Formula; Case; Method; Remark; Result
bare Ru(0001) slab; "reaction HfCp2Me2 → C12H15Hf* + H* (by C-H scission; HfCp2Me2 = bis(cyclopentadienyl)dimethylhafnium) at a full inhibitor layer of aniline (bound by aniline → C6H6N* + ½ H2; 1.9 per nm²), less one molecule per cell,, 1.57 nm² slab cell, gas phase at 10 Pa"; transition-state theory on rev-vdW-DF2//r²SCAN+rVV10; "not checked against measurements; with estimated vibrations"; "Arrhenius activation energy of the reaction from the adsorbed state at 250 °C 0.62 eV; log10(k/s⁻¹) from the adsorbed state at 250 °C 7.2; log10 of the reverse rate constant in s⁻¹ at 250 °C 2.8; log10 of the reactive sticking probability at 250 °C 0.0"
amorphous SiO₂ with 4.1 OH/nm²; "reaction Co(CO)3(NO) → Co(CO)2(NO)* + CO at a full inhibitor layer of (dimethylamino)trimethylsilane (bound by SiMe3(NMe2) + H* → SiC3H9* + C2H7N; 2.8 per nm²), 1.45 nm² slab cell, gas phase at 10 Pa"; transition-state theory on HSE06-D3(BJ)//r²SCAN+rVV10; "not checked against measurements; its electronic state is in doubt; one patch of a glass that a learned potential made; the slab has a lower form; with estimated vibrations"; "Arrhenius activation energy of the reaction from the adsorbed state at 250 °C 1.40 eV; log10(k/s⁻¹) from the adsorbed state at 250 °C 0.1; log10 of the reverse rate constant in s⁻¹ at 250 °C 11.6; log10 of the reactive sticking probability at 250 °C -13.2"
amorphous HfO₂ with no terminating surface groups; reaction Ru(dmbd)(CO)3 → Ru(dmbd)(CO)2* + CO (Ru(dmbd)(CO)3 = tricarbonyl(2,3-dimethylbutadiene)ruthenium), 1.19 nm² slab cell, gas phase at 10 Pa; transition-state theory on ωB97M-V//r²SCAN+rVV10; "r2SCAN+rVV10 missed its lab check on sticking probabilities; a lower path may exist; one patch of a glass that a learned potential made"; "Arrhenius activation energy of the reaction from the adsorbed state at 250 °C 1.48 eV; log10(k/s⁻¹) from the adsorbed state at 250 °C -2.1; log10 of the reverse rate constant in s⁻¹ at 250 °C 7.0; log10 of the reactive sticking probability at 250 °C -8.8"
clean TiN(100) surface; "reaction Mo(CO)6 → Mo(CO)5* + CO* at a full inhibitor layer of ethanol (bound by EtOH → C2H5O* + ½ H2; 6.7 per nm²), 1.78 nm² slab cell, gas phase at 10 Pa"; transition-state theory on r²SCAN+rVV10; "not checked against measurements; from a constrained structure, not a true saddle; its electronic state is in doubt; with estimated vibrations"; "Arrhenius activation energy of the reaction from the adsorbed state at 250 °C 1.79 eV; log₁₀ of the Arrhenius prefactor for the surface reaction starting from the adsorbed state, in s⁻¹, at 250 °C 10.6; log10(k/s⁻¹) from the adsorbed state at 250 °C -6.6; log10 of the one-way (forward) rate per site in s⁻¹ at 250 °C, with no reverse reaction -16.6"
bare W(110); "reaction HfCl4 → HfCl4* (between the inhibitors) at a full inhibitor layer of (dimethylamino)trimethylsilane (bound by SiMe3(NMe2) → SiC5H14N* + ½ H2; 2.0 per nm²), 1.48 nm² cell, gas at 10 Pa"; transition-state theory on rev-vdW-DF2//r²SCAN+rVV10; "not checked against measurements; from a constrained structure, not a true saddle; the inhibitors move aside, over an unknown barrier; the top may be a constrained point on the way into the layer; with estimated vibrations"; Arrhenius activation energy of the reaction from the adsorbed state at 250 °C 0.45 eV
bare Cu(111) slab; "reaction HfCp(OMe)3 → Hf(C5H5)(OMe)2* + OMe* (HfCp(OMe)3 = (cyclopentadienyl)trimethoxohafnium) at a full inhibitor layer of butanethiol (bound by BuSH → C4H9S* + ½ H2; 6.1 per nm²), less one molecule per cell,, 1.48 nm² slab cell, gas phase at 10 Pa"; transition-state theory on r²SCAN+rVV10; "not checked against measurements; the inhibitors move aside, over an unknown barrier; with estimated vibrations"; "Arrhenius activation energy of the reaction from the adsorbed state at 250 °C 2.72 eV; log₁₀ of the Arrhenius prefactor for the surface reaction starting from the adsorbed state, in s⁻¹, at 250 °C 10.5; log10(k/s⁻¹) from the adsorbed state at 250 °C -15.7; log10 of the one-way (forward) rate per site in s⁻¹ at 250 °C, with no reverse reaction -23.0"